First-principles data

Task: estimate the derived from r²SCAN and from AFQMC on cohesion (with the RPA's size correction) result for Be2AlO2N (space group Cmc2_1).
Answer: AFQMC cohesive energy per unit volume 0.749 eV/Å³

Task: estimate the derived from r²SCAN and from AFQMC on cohesion (with the RPA's size correction) result for chalcopyrite BeCN2 (space group I-42d).
Answer: AFQMC cohesive energy per unit volume 0.931 eV/Å³

Q: What does derived from r²SCAN and from AFQMC on cohesion (with the RPA's size correction) give for B5C2 (space group Aea2)?
A: The AFQMC cohesive energy per unit volume is 0.929 eV/Å³.